4H-SiC, scandium replacing silicon, polytype 4H, quasicubic (k) Si lattice site, defect charge 0, total spin 1/2, point group ≈ Cs by r²SCAN on HSE06 geometries => net spin on all the C atoms 0.88 electrons, net spin on all the Sc atoms 0.10 electrons, net spin on all the Si atoms 0.02 electrons
beta-Ga2O3, silicon-carbon pair (Si_{Ga}–C_{O}), charge state 0, S = 1/2, at the Ga site coordinated by 4 O (mean bond length 1.84 Å) and the O site coordinated by 3 Ga (mean bond length 1.87 Å), approximately C1 symmetry by PBEsol on HSE06 geometries => net spin on all the C atoms 0.75 electrons, net spin on all the Ga atoms 0.02 electrons, net spin on all the O atoms 0.20 electrons, net spin on all the Si atoms 0.03 electrons
beta-Si3N4 in P63/m, C on Si's site next to Hf on Si's site, charge -1, spin 1/2, about Cs symmetry by HSE => net spin on all the C atoms 0.63 electrons, net spin on all the Hf atoms 0.03 electrons, net spin on all the N atoms 0.22 electrons, net spin on all the Si atoms 0.12 electrons
hexagonal La2O3 in P-3m1, trigonal, carbon replacing oxygen, Q = 0, S = 1, O site, CN = 6, ⟨O–La⟩ = 2.73 Å, ~C_2h by HSE => net spin on all the C atoms 1.61 electrons, net spin on all the La atoms 0.22 electrons, net spin on all the O atoms 0.17 electrons
monoclinic ZrO2, nitrogen-carbon pair (N_{O}–C_{O}), charge state +2, total spin 1/2, O sites with CN = 3 (avg. O–Zr 2.09 Å) and CN = 3 (avg. 2.09 Å), point group ≈ C1 by PBEsol on HSE06 geometries => net spin on all the C atoms 0.34 electrons, net spin on all the N atoms 0.19 electrons, net spin on all the O atoms 0.17 electrons, net spin on all the Zr atoms 0.30 electrons
monoclinic HfO2 in P2_1/c, monoclinic, tungsten-carbon pair (W_{Hf}–C_{O}), charge state -1, total spin 1/2, O site with CN = 4 (avg. O–Hf 2.20 Å), point group ≈ C1 by r²SCAN on HSE06 geometries => net spin on all the C atoms -0.05 electrons, net spin on all the Hf atoms 0.04 electrons, net spin on all the O atoms 0.21 electrons, net spin on all the W atoms 0.80 electrons
α-quartz SiO2 in P3221, C on Si's site next to interstitial Li, charge 0, spin 1/2, about C1 symmetry by r²SCAN on HSE06 geometries => net spin on all the C atoms 0.68 electrons, net spin on all the Li atoms 0.01 electrons, net spin on all the O atoms 0.29 electrons, net spin on all the Si atoms 0.02 electrons
cubic diamond (C), substitutional gallium atom, charge state 0, total spin 1/2, approximate point group C3v by DD-PBE0 on HSE06 geometries => net spin on all the C atoms 0.92 electrons, net spin on all the Ga atoms 0.08 electrons